Crystal  Symmetry  Method  Result
As2 Hf7 Sb2  Imm2, no. 44  r2SCAN  interband part of Im ε(ω) at a photon energy of 0.5 eV 50; interband part of Im ε(ω) at a photon energy of 0.75 eV 38; interband part of Im ε(ω) at a photon energy of 1 eV 24; interband part of Im ε(ω) at a photon energy of 1.25 eV 22; interband part of Im ε(ω) at a photon energy of 1.5 eV 23; interband part of Im ε(ω) at a photon energy of 2 eV 19
Cs3Na3CdBr8  R-3m  r2SCAN+rVV10  Cs 5p orbital occupancy per atom 6.0; occupied Cs 5p band centre relative to the VBM -6.74 eV; Cd 4d orbital occupancy per atom 10; occupied Cd 4d band centre relative to the VBM -6.63 eV; Br 4p orbital occupancy per atom 5.7; occupied Br 4p band centre relative to the VBM -0.75 eV